Simulation summary

crystal; space group; case; method; remark; result
Au₂Sn₂Zn₃; P6₃/mmc; Au-site Cd (11-fold site), site fraction 1/12; HSE06; -; density of states within about 0.4 eV of the Fermi level 0.291 states/eV per atom
Al₄BaGa₃; P4/mmm; neutral Ga vacancy (8-fold site), periodic cell with 32 atoms; r²SCAN+SOC; doubtful; density of states within about 0.4 eV of the Fermi level 0.233 states/eV per atom
AgGa₅In; P4/mmm; Ag-site Mg, site fraction 1/8; BEEF-vdW; -; density of states within about 0.4 eV of the Fermi level 0.388 states/eV per atom
Co₂Cu₃Pt₃; R3m; -; GAM; -; "density of states within about 0.4 eV of the Fermi level 0.928 states/eV per atom; spin polarisation near the Fermi level -45.48 %; largest spin moment on one atom 1.975 μB"
SnGe3; R-3m; Al substituting for Ge (site 3 of 3), 4.17% Al; LDA; -; density of states within about 0.4 eV of the Fermi level 0.123 states/eV per atom
Hf₂Pd₉Zr; P4/mmm; neutral H interstitial, periodic cell with 24 atoms; vdW-DF3-opt2; doubtful: the average over energy may be far from the value at the Fermi level itself, and can even change the other way; density of states within about 0.4 eV of the Fermi level 0.323 states/eV per atom
Al₅Mo₂Ru; P4/mmm; Ru-site Pd, site fraction 1/4; r2SCAN; -; density of states within about 0.4 eV of the Fermi level 0.551 states/eV per atom
SrCaN4; C2; Ba substituting for Ca, 25% Ba; r²SCAN+SOC; -; density of states within about 0.4 eV of the Fermi level 0.463 states/eV per atom
L12 Al₃Ti; Pm-3m; Ti-site Hf, site fraction 1/8; HSE06; -; density of states within about 0.4 eV of the Fermi level 0.435 states/eV per atom
GeSi₅VW₂; I4mm; neutral antisite Ge on the Si sublattice (site 3 of 5), periodic cell with 36 atoms; r²SCAN+SOC; -; density of states within about 0.4 eV of the Fermi level 0.247 states/eV per atom
Ag₅Pd₆Sn; P2/m; neutral antisite Pd on the Ag sublattice (next to 4 Ag and 8 Pd), periodic cell with 24 atoms; r²SCAN+D3(BJ); -; density of states within about 0.4 eV of the Fermi level 0.335 states/eV per atom
Cu₃Sr₃Zn₈; Immm; Zn-site Al (4-fold site), 6.25% Al doping; MS0; -; density of states within about 0.4 eV of the Fermi level 0.421 states/eV per atom
Ag₂Cl₆Rh; R-3; neutral antisite Rh on the Ag sublattice, periodic cell with 36 atoms; rVV10; -; density of states within about 0.4 eV of the Fermi level 0.697 states/eV per atom
Hf7TaC6N2; Cm; neutral Hf vacancy (site 1 of 7), 48-atom cell; HISS; -; density of states within about 0.4 eV of the Fermi level 0.125 states/eV per atom
AlCu₂GaPd₂Zr₂; P-4m2; neutral antisite Ga on the Al sublattice, periodic cell with 32 atoms; r²SCAN+D3(BJ); -; density of states within about 0.4 eV of the Fermi level 0.380 states/eV per atom
Co₂Cu₅Pt; Cmmm; Co-site Mn (next to 2 Co and 10 Cu), site fraction 1/8; PBEsol; -; "density of states within about 0.4 eV of the Fermi level 0.840 states/eV per atom; spin polarisation near the Fermi level -60.76 %; net spin moment of the cell 15.72 μB; largest spin moment on one atom 3.566 μB"
CaGe₂MgNi; I-4m2; neutral Ni vacancy, periodic cell with 25 atoms; r2SCAN; -; density of states within about 0.4 eV of the Fermi level 0.410 states/eV per atom
Co3N; P6322; -; r2SCAN; -; "density of states within about 0.4 eV of the Fermi level 0.999 states/eV per atom; spin polarisation near the Fermi level -66.66 %; largest spin moment on one atom 1.313 μB"
Al₃Co₃Si; R-3m; Si-site Bi, site fraction 1/4; LDA; -; "density of states within about 0.4 eV of the Fermi level 0.643 states/eV per atom; largest spin moment on one atom 0.006 μB"
AlB2-type B₂Mg; P6/mmm; Mg-site Zr, 12.5% Zr doping; PBEsol; -; density of states within about 0.4 eV of the Fermi level 0.217 states/eV per atom
Al₄Ir₂NiRh; P4mm; neutral Al vacancy (next to 6 Al, 4 Ir and 4 Ni), periodic cell with 32 atoms; LDA; -; density of states within about 0.4 eV of the Fermi level 0.284 states/eV per atom
CNNb₂; P3m1; -; r2SCAN; -; density of states within about 0.4 eV of the Fermi level 0.367 states/eV per atom
BiPd₁₂SbSc₂; I4/mmm; -; SOGGA; -; "density of states within about 0.4 eV of the Fermi level 0.400 states/eV per atom; energy of mixing from ScPd6Sb and ScPd6Bi in the P4/mmm structure 0.541 meV/atom"
La2Ru2CGe2; C2/m; -; HSE06; -; density of states within about 0.4 eV of the Fermi level 0.355 states/eV per atom
AgIn₅; P4/mmm; In-site Cd (site 3 of 3), site fraction 1/20; HSE06; -; density of states within about 0.4 eV of the Fermi level 0.385 states/eV per atom
CaSr₁₁; P4/mmm; neutral Sr self-interstitial, periodic cell with 24 atoms; PBEsol; -; density of states within about 0.4 eV of the Fermi level 1.319 states/eV per atom
FeAl6; Cmcm; Co substituting for Al (site 3 of 3), 1 in 24; TM; -; density of states within about 0.4 eV of the Fermi level 0.367 states/eV per atom
MoTa₆W₅; Immm; -; r²SCAN+SOC; -; density of states within about 0.4 eV of the Fermi level 0.757 states/eV per atom
VRh2; Pnma; -; PBEsol; -; "density of states within about 0.4 eV of the Fermi level 0.957 states/eV per atom; shear modulus (Hill average) 77.70 GPa; Young's modulus (Hill average) 212.3 GPa; Poisson's ratio (Hill average) 0.366; longitudinal speed of sound in a polycrystal 5.892 km/s; transverse speed of sound in a polycrystal 2.705 km/s"
PtZn3; Pm-3m; Co substituting for Pt, 1 in 8; PBEsol; -; density of states within about 0.4 eV of the Fermi level 0.360 states/eV per atom
LaMgRhSi₂; F222; -; r²SCAN+SOC; -; density of states within about 0.4 eV of the Fermi level 0.463 states/eV per atom
Al₇Ni₅Rh₂; P2/m; -; PBEsol; -; density of states within about 0.4 eV of the Fermi level 0.440 states/eV per atom